Computed values

FI3 (Cmc21, orthorhombic) | DFT (LDA) | electron effective mass: 0.47 m₀
AgSe2Y (C2/m, monoclinic) | TASK (remark: doubtful) | electron effective mass: 0.99 m₀
Cu2Lu2PbSrTe6 (Amm2, orthorhombic) | r²SCAN+rVV10 | electron effective mass: 0.50 m₀
K2N4TiW (I-4, tetragonal) | r²SCAN+SOC | electron effective mass: 0.75 m₀
PbPdTi (F-43m, cubic) | GLLB-SC | electron effective mass: 0.70 m₀
MgGaSiN3 (Cc) | DFT-PBEsol | electron effective mass: 0.30 m₀
Ca2AlTaO6 (Fm-3m) | mBJ | electron effective mass: 0.92 m₀
C16H12N2O8PtS4 (P-1, triclinic), at p = 6 GPa | r²SCAN+rVV10 | electron effective mass: 1.00 m₀
Ba2GeSe4 (P21/m, monoclinic) | DFT-PBEsol | electron effective mass: 0.33 m₀
C30H12O4 (P-1) | DFT (LDA) (remark: doubtful) | electron effective mass: 3.30 m₀
pyrite N2Pt, +1.5% strain along [001], no Poisson relaxation | DFT-PBEsol (remark: doubtful) | electron effective mass: 0.57 m₀
K2MgSSe3Zr (C2/m, monoclinic), ordered C2/m structure with 50% unlike-atom pairs | SCAN+rVV10 (remark: doubtful) | electron effective mass: 0.53 m₀
CH3Br (P21/c) | rVV10 (remark: doubtful) | electron effective mass: 1.40 m₀
C14H6Mn2O6 (P-1, triclinic), at p = 6 GPa | HLE17 (remark: doubtful) | electron effective mass: 6.22 m₀
GeI6Pb2 (R-3m, rhombohedral) | DFT-HSE06 | electron effective mass: 0.41 m₀
CClN (Pmmn, orthorhombic) | HLE17 (remark: doubtful) | electron effective mass: 1.14 m₀
C2N2S (Pbca), +3% biaxial strain in the (100) plane, other dimensions held | rVV10 | electron effective mass: 1.84 m₀
C10H8BrN3O2 (P21/m, monoclinic) | DFT (LDA) (remark: doubtful) | electron effective mass: 9.25 m₀
K3NbO2SSe (Cmc21, orthorhombic) | DFT-r2SCAN | electron effective mass: 1.24 m₀
AgAuBa2F2Te2 (P-4m2, tetragonal) | DFT-PBEsol | electron effective mass: 0.25 m₀
C4H4GaI3N2 (P-1, triclinic) | HSE06+D3(BJ) (remark: doubtful) | electron effective mass: 5.10 m₀
orthorhombic MgN2Si (Pna21, orthorhombic), under uniaxial strain of -0.8% in the [001] direction | DFT-PBEsol | electron effective mass: 0.36 m₀
HI2Sc (R3m, rhombohedral) | optB88-vdW | electron effective mass: 1.09 m₀
Al2S2Se3Zn2 (P-3m1, trigonal) | HSE06+D3(BJ) | electron effective mass: 0.30 m₀